r2SCAN+rVV10 run on bare Mo(110) surface, surface Mo atom (bonded to H and 10 Mo; level with the adsorbate-free surface's top heavy atom; one of 3 alike) beside reacted SiH4 (split into SiH (on Mo) and 3 × H (on Mo)), adsorption density 0.89 nm⁻² (remark: other products may be lower) finished: bond length Mo-H = 1.95 Å, shortest bond length Mo-Mo = 2.65 Å, longest bond length Mo-Mo = 3.17 Å
transition-state theory on r2SCAN+rVV10 with PBEsol's prefactor run on single Cu adatom at a B-type step on Cu(111) with 50% W in the edge row, at every other site (remark: this method missed its lab check on barriers; the added element's arrangement is assumed; the prefactor is assumed, and may be tenfold off; only a scale, as the barrier is under 3 kT) finished: rate per path of descending the step by exchange (25 °C) = 1.9e+12 s⁻¹, rate per path of descending the step by exchange (100 °C) = 1.9e+12 s⁻¹, rate per path of descending the step by exchange (250 °C) = 1.9e+12 s⁻¹, rate per path of descending the step by exchange (400 °C) = 1.9e+12 s⁻¹
PBEsol ΔSCF on r2SCAN+rVV10 geometries run on amorphous HfO2 surface with OH at an areal density of 6.7 nm⁻², Cl atom (bonded to B, and to Hf of the surface) of intact adsorbed BCl3, adsorption density 0.84 nm⁻² (remark: its lab check passed, but had no case like this; one small patch, and a learned potential made the glass; a bond of the surface opens) finished: core-level Cl 2p3/2 binding energy (from the vacuum level of the adsorbate-free surface, calibrated to one measured line) = 203.55 eV
r2SCAN run on non-crystalline In–Ga–Zn oxide with [In]:[Ga]:[Zn] = 1:4:1, Ga atom (bonded to 5 O; to 6 O without the defect; 3.98 Å from the defect) at an O vacancy holding two H (charge 0; as two H on metals; the missing O was bonded to 3 Ga; nearest metals Ga at 1.8 Å, Ga at 2.0 Å, Ga at 2.4 Å, Ga at 2.8 Å and Zn at 3.2 Å) (remark: not checked against measurements; a learned potential made the glass; with the core hole its sign may differ) finished: initial-state Ga 1s binding-energy shift (relative to its element's mean in the defect-free film) = 0.12 eV, initial-state Ga 1s binding-energy shift (relative to the same atom without the defect) = -0.01 eV
r2SCAN+rVV10 run on wurtzite CdSe (P63mc), interstitial Zn (remark: the guest may have taken a host atom's site) finished: Bader charge of the Zn atom (defect charge +2) = 0.84 e
r2SCAN run on amorphous form of InGaZnO4, Zn atom (bonded to 4 O; 3.81 Å from the defect) at interstitial H (charge -1; as a hydroxyl; nearest metals Zn at 2.2 Å, Zn at 2.3 Å, Ga at 2.4 Å, In at 2.7 Å and In at 3.0 Å) (remark: not checked against measurements; a learned potential made the glass; it may ionize in a larger cell; metals trap two of the electrons, and in HSE06 such forms are almost never as stable as charge +1; includes a lasting rearrangement of the glass; without the cell's charged background, about 0.2 eV higher per unit of positive charge; with the core hole its sign may differ) finished: initial-state Zn 1s binding-energy shift (relative to its element's mean in the defect-free film) = 0.70 eV, initial-state Zn 1s binding-energy shift (relative to the same atom without the defect) = 0.24 eV
transition-state theory on r2SCAN+rVV10 run on a-SiO2 slab with 4.1 surface OH per nm², tricarbonyl(trimethylenemethane)ruthenium adsorbed on a full inhibitor layer of butyl(dimethylamino)dimethylsilane (bound by SiMe2(nBu)(NMe2) + H* → SiC6H15* + C2H7N; 2.1 per nm²), less one molecule per cell,, 1.45 nm² surface unit cell, gas-phase pressure of 10 Pa (remark: not checked against measurements; one patch of a glass that a learned potential made; the slab has a lower form; with estimated vibrations) finished: log10 of the equilibrium fractional coverage by the intact molecule, ignoring reactions (250 °C) = -7.9
r2SCAN+rVV10 run on monoclinic ZrO2 (P21/c), pinned to the (001) surface mesh of the polar phase at 0% biaxial strain, own lowest-energy film orientation finished: monoclinic angle = 98.5 degrees, volume per cation site = 34.75 Å³, mean in-plane stress (positive if tensile) = -0.8 GPa
a collision-limit estimate on PBE0-D3(BJ) run on gas-phase reaction WFCl5 → WCl5 + F (remark: not checked against measurements; spin-orbit coupling is treated only roughly) finished: log10 of an upper bound on the high-pressure rate constant in s⁻¹ (200 °C) = -22.1, log10 of an upper bound on the high-pressure rate constant in s⁻¹ (300 °C) = -15.2, log10 of an upper bound on the high-pressure rate constant in s⁻¹ (400 °C) = -10.4
LAK + Boltzmann transport with a constant mean free path run on LuAg4 (I4/m, no. 87), geometry optimized at the r²SCAN level (remark: the same calculation in r2SCAN missed its lab check; a component's sign depends on the scattering that is assumed) finished: ordinary weak-field Hall coefficient at 295 K (negative if electron-like) (field along a) = 3.23 ×10⁻¹⁰ m³/C, ordinary weak-field Hall coefficient at 295 K (negative if electron-like) (field along c) = 0.427 ×10⁻¹⁰ m³/C, ordinary weak-field Hall coefficient at 295 K (negative if electron-like) (averaged over directions) = 2.29 ×10⁻¹⁰ m³/C
r2SCAN + T-matrix and Boltzmann transport run on 4H-silicon carbide, point defect Pb_C, 4H, C(h) site, neutral defects at 1×10²⁰ cm⁻³, directionally averaged (remark: this method missed its lab check) finished: reduction of the lattice thermal conductivity at 300 K = 71 %, added thermal resistivity at 300 K = 5.9 m K/kW
HSE06 run on β-Ga2O3 (C2/m), interstitial C, net spin 1 μB at charge -1 and 0 μB at charge -2 (remark: the host also self-traps holes; such values missed their lab check) finished: emission width at 0 K (hole capture at charge -2) = 0.55 eV
HSE06+D3(BJ)//r2SCAN+rVV10 run on adsorbed silver cluster of 6 atoms on clean GaN(10-10), adsorbed without reacting with the surface (remark: the same calculation in r2SCAN+rVV10 missed its lab check; a larger cell may hold a lower, longer shape; the program warned about an electronic state) finished: energy of the heaped or upright form less the flat-lying form = -0.11 eV
r2SCAN-D4//ωB97X-D3(BJ) run on gas-phase dissociative ionization e⁻ + GeMe(OMe)3 → GeMe(OMe)2⁺ + OCH3 + 2 e⁻ (remark: not checked against measurements) finished: thermochemical threshold energy at 0 K = 10.32 eV
BEEF-vdW on rescaled rev-vdW-DF2 geometries run on Ag in place of one Si atom 2.5 Å below the Ni/Si-terminated NiSi(111) surface, axes b < a < c (remark: the same calculation in rev-vdW-DF2 missed its lab check on pure metals) finished: substitution energy (Ag taken from solid Ag, Si returned to solid Si) = 1.84 eV, segregation energy (from the like site 4.9 Å deep, negative if this site is favored) = 0.00 eV
rev-vdW-DF2//r2SCAN+rVV10 run on bare wurtzite ZnO(10-10), reaction Zn* + Ga(CH3)3(g) → [1 Ga in Zn's place, with 1 CH3 adsorbed]* + Zn(CH3)2(g) at a top Zn atom (originally bonded to 3 O), 1.34 nm² cell (remark: not checked against measurements) finished: reaction energy of the conversion = -1.12 eV
rev-vdW-DF2 run on cyclo[CCCH2CH2CH(O)CH](ads) → CCH2CH2CH(O)CHC(ads) on Ru(0001) (remark: this method missed its lab check) finished: activation barrier from the adsorbed reactant = 0.36 eV
PBEsol run on iridium (Ir) (Fm-3m, no. 225), substitutional Cu on the Ir site at the 1/2⟨110⟩ edge dislocation, dislocation with b = 1/2⟨110⟩ lying along ⟨112⟩ in the (111) slip plane, defect–image distance 9.4 Å along the line finished: distance from Cu to its nearest atom (at the core) = 2.51 Å, Löwdin charge of Cu (at the core) = 0.55 e, distance of its best site from the core's centre = 1.8 Å, excess Voronoi volume of its best site in the clean core = -1.8 %
rev-vdW-DF2 run on NH2/(2×1)-O/W(110) with half a monolayer of threefold-site O, 0.88 intact molecules per nm² finished: shortest bond from adsorbate N to surface W = 2.13 Å
B3LYP-D4/C-PCM run on the aqueous cleavage of the Ge-Si bond of Ge(OSiH3)2(SiH3)-SiH3 (a cluster model of SiGe under its native oxide) by F⁻, 3 further explicit waters, etchant at 1 mol/L, associative path (remark: this method missed its lab check; B3LYP-D4 and ωB97M-V disagree, so the saddle may be misplaced; ωB97M-V's barriers for Ge and SiGe are far above those from measured etch rates) finished: Gibbs energy rise at 25 °C (between the two points that set ωB97M-V's barrier) = 164.3 kJ/mol
DD-r2SCAN run on CuAu-I ordered In0.5Ga0.5As, point defect V_Ga, ordered alloy, ground-state structure in each charge state (remark: not checked against measurements) finished: relaxation volume (charge -2, Fermi level at the valence band top) = -12.0 Å³, relaxation volume (charge -2, Fermi level at the conduction band bottom) = -43.9 Å³, slope of the formation energy with tensile biaxial strain in the (001) plane (charge -2, Fermi level at the valence band top) = 79 meV/%, slope of the formation energy with tensile strain under uniaxial stress along [100] of the tetragonal cell (charge -2, Fermi level at the valence band top, minimum over orientations) = 30 meV/%, slope of the formation energy with tensile strain under uniaxial stress along [100] of the tetragonal cell (charge -2, Fermi level at the valence band top, maximum over orientations) = 48 meV/%
PBE0-D3(BJ)//ωB97X-D3(BJ) run on gas-phase dissociation SeH(NMe2) → Se(NMe2) + H (remark: not checked against measurements) finished: bond dissociation energy at 0 K = 2.61 eV
ωB97M-V/SMD//B3LYP-D4 run on the first transition state in the aqueous cleavage of the Si-O bond of Si(OH)2F-OSi(OH)3 (a cluster model of SiO2) by OH⁻, 2 further explicit waters, etchant at 1 mol/L, associative path; at this point: Si-O forms and H transfer finished: Si-O Wiberg bond order (bond to the leaving group) = 0.69, intrinsic atomic orbital charge on the central Si = 1.93 e, intrinsic atomic orbital charge on the leaving O = -1.04 e, Si-O Wiberg bond order (forming bond) = 0.36
scalar-relativistic ωB97M-V run on an isolated pair of neutral K and Re atoms, lowest electronic state found, spin-unrestricted (remark: unlike r2SCAN's) finished: net number of unpaired spins (0.9 Å apart) = 0.00, net number of unpaired spins (1.5 Å apart) = 2, net number of unpaired spins (1.6 Å apart) = 2, net number of unpaired spins (1.8 Å apart) = 2